Task: estimate the binary-encounter-Bethe (BEB) theory on G0W0 levels//ωB97X-D3(BJ) result for gaseous W(CO)5(OH2) (name: aquapentacarbonyltungsten) (remark: not checked against measurements).
Answer: peak total electron-impact ionization cross section 24.6 Å² and electron energy at the peak of the ionization cross section 84 eV